First-principles data

ordered BeSe0.75S0.25 in P-43m; DFT (PBE); density ρ: 3.807 g/cm3; average nearest-neighbor distance ⟨dNN⟩: 2.179 Å; a-axis length: 5.105 Å; average distance from Se to its 4 nearest neighbors: 2.233 Å; average distance from S to its 4 nearest neighbors: 2.147 Å
In3Ga3P4As2 in P3m1, selenium replacing arsenic (next to 4 In), 1/6 substitution; DFT (PBE); substitutional energy: -0.10 eV
Hf2Zr2C3N in R-3m, neutral vacant hafnium site, 32-atom simulation cell, with respect to the elemental phases; DFT (PBEsol); energy of formation: 7.26 eV
β-GaAlO3(100) slab in C2/m, thickness t = 11.8 Å; HSE06@PBE; CBM depth below vacuum: 3.45 eV
In2SeS in R3m, sheet, 2 layers; PBE+D3 (remark: doubtful); CBM depth below vacuum: 4.88 eV
YTiGe in P4/nmm, neutral interstitial yttrium, 24-atom supercell; DFT (PBE); density of states N(E) averaged over approximately EF ± 0.4 eV: 0.916 states/eV per atom
NbMoTe4 in P-6m2, neutral interstitial tellurium, 24-atom supercell; r2SCAN+SOC; density of states N(E) averaged over approximately EF ± 0.4 eV: 0.305 states/eV per atom
AlB3N4 in Pm, neutral N vacancy (site 3 of 4), 32-atom cell, from the pure elements; DFT (LDA) (remark: doubtful: it includes the strain energy of another functional's geometry); energy of formation: 5.26 eV